MgS4Se2Zn5 (space group P3m1) was studied in DFT-r2SCAN, where its mean electron effective mass equals 0.19 electron masses.
Fe2Pt (space group Fd-3m) (spin-parallel state) was studied in EV93 (remark: doubtful), where its spin polarisation near the Fermi level equals -7.06 %.
Within PET-OMat-S (machine-learned potential), NbPb6V2 (space group C222) (remark: without LO-TO splitting) is found to have a highest zone-center phonon frequency of 154 cm⁻¹.
NiY2Zn (space group P4/mmm) was studied in PBEsol+DMFT, where its largest lasting moment of a d shell in the paramagnet equals 0.078 μB, its largest instantaneous moment of a d shell equals 1.019 μB and its mass enhancement of the quasiparticles equals 1.109.
Within DFT-HSE06, AgCa2CuF2S2 (space group P-4m2) is found to have an onset of strong absorption (10 per μm) of 4.255 eV, a reflectance at 589 nm of 15.19 %, a refractive index at 589 nm of 2.277, an extinction coefficient at 589 nm of 0.000, a refractive index at 193 nm of 2.385 and an extinction coefficient at 193 nm of 1.144.
Within DFT-r2SCAN, B7N4P3 (space group I-4m2) is found to have a volume of 8.1 Å³ per atom.
ZrPtAl (space group P-62m) (-1% uniaxial strain along [1-100]) was studied in rev-vdW-DF2, where its computed band gap equals 0.00 eV.
Within DFT-PBEsol, α-SrSiO3 (space group C2/c) is found to have a mean electron effective mass of 0.45 electron masses.
Hf6NO (space group R-3) was studied in DFT-PBEsol (remark: without LO-TO splitting), where its highest zone-center phonon frequency equals 542 cm⁻¹.
Within DFT (LDA), La4FeCuCo2Ge8 (space group Cm) (at 5 GPa) is found to have a density of states within about 0.4 eV of the Fermi level of 0.570 states/eV per atom.
CH3Cl (space group P21/c) (at 4 GPa) was studied in MACE-MPA-0+D3(BJ) (machine-learned potential), where its lowest optical phonon at the zone centre (negative if imaginary) equals 57.34 cm⁻¹.
Within PET-OMAD-S (machine-learned potential), MgZrPd2 (space group P63/mmc) is found to have a shear modulus (Hill average) of 39.12 GPa, a Young's modulus (Hill average) of 106.3 GPa, an elastic constant C11 of 177.8 GPa, an elastic constant C12 of 89.73 GPa, an elastic constant C13 of 94.00 GPa and an elastic constant C33 of 218.8 GPa.
Within vdW-DF-C09, MgCdZn4O6 (space group P3) (remark: doubtful: it includes the strain energy of another functional's geometry) is found to have a formation energy of -1.76 eV per atom.
Within WC, Au5Bi2CoGa2 (space group P3m1) (remark: doubtful: it includes the strain energy of another functional's geometry) is found to have a formation energy of 0.15 eV per atom.
Within DFT-PBEsol, SrAg2IrF8 (space group P2/m) (on the lattice of BaAg2IrF8) is found to have a density of states within about 0.4 eV of the Fermi level of 0.496 states/eV per atom, a spin polarisation near the Fermi level of -32.40 % and a largest spin moment on one atom of 0.558 μB.
Within DFT-PBEsol, FHLa2S2 (space group Ama2) is found to have a longitudinal speed of sound in a polycrystal of 5.354 km/s, a transverse speed of sound in a polycrystal of 3.033 km/s and an elastic Debye temperature of 381.8 K.